Calculated properties

At the optB88-vdW level, beta-GaS (space group P63/mmc) (+2% uniaxial strain along [11-20]) shows a lowest optical phonon frequency at Γ (imaginary shown as negative) of 26.86 cm-1.

At the DFT (r2SCAN) level, In<sub>5</sub>Ga<sub>2</sub>Sb<sub>5</sub>As<sub>2</sub> (space group R3m) (external pressure of 3 GPa) shows a lowest optical phonon frequency at Γ (imaginary shown as negative) of 21.09 cm-1.

At the DFT (PBEsol) level, HgInPSe (space group R3m) shows a lowest optical phonon frequency at Γ (imaginary shown as negative) of 30.56 cm-1.

At the rVV10 level, the titanium tin platinum sulfide TiSnPtS<sub>6</sub> (space group R3) (ε<sub>biax</sub> = +2.4% in the (0001) plane) (remark: doubtful: the cells may differ in a second way, such as a distortion that only some of them made, so their differences needn't come from the stated change) shows a lowest optical phonon frequency at Γ (imaginary shown as negative) of 68.90 cm-1.

At the r2SCAN+D3(BJ)-ATM level, the barium gallium niobium oxide Ba<sub>2</sub>GaNbO<sub>6</sub> (space group Fm-3m) (ε<sub>biax</sub> = -3% in the (111) plane) shows a lowest optical phonon frequency at Γ (imaginary shown as negative) of 130.1 cm-1, an orientationally averaged electronic relative permittivity ε<sub>r</sub>,∞ of 4.709, a zero-frequency electronic refractive index (directional average) of 2.170 and a birefringence (n<sub>e</sub> − n<sub>o</sub>) of 0.024.

At the DFT (PBEsol) level, MgGeP<sub>2</sub> (space group P-4m2) shows a lowest optical phonon frequency at Γ (imaginary shown as negative) of 90.31 cm-1.

According to r2SCAN+rVV10, VMoSe<sub>2</sub>Te<sub>2</sub> (space group P-6m2) has a lowest optical phonon frequency at Γ (imaginary shown as negative) of 24.17 cm-1.

At the PET-OMat-S (machine-learned potential) level, NbMo2Si6 (space group C222) shows a lowest optical phonon frequency at Γ (imaginary shown as negative) of 174.1 cm-1.

At the DFT (PBEsol) level, ordered MgS<sub>0.4</sub>Te<sub>0.6</sub> (space group I-4m2) (+1.8% [110]/[001] shear strain) shows a lowest optical phonon frequency at Γ (imaginary shown as negative) of 39.00 cm-1, an orientationally averaged electronic relative permittivity ε<sub>r</sub>,∞ of 5.261 and a zero-frequency electronic refractive index (directional average) of 2.294.

According to MACE-MPA-0 (machine-learned potential), Li<sub>2</sub>Mg<sub>2</sub>TlGaO<sub>6</sub> (space group C2) has a lowest optical phonon frequency at Γ (imaginary shown as negative) of 119.1 cm-1.

At the r2SCAN+rVV10 level, SnMoS2Te2 (space group P-6m2) shows a lowest optical phonon frequency at Γ (imaginary shown as negative) of -69.99 cm-1.

According to DFT (r2SCAN), Y<sub>3</sub>Au<sub>2</sub>Ga intermetallic (space group P4/mmm) has a lowest optical phonon frequency at Γ (imaginary shown as negative) of 45.68 cm-1.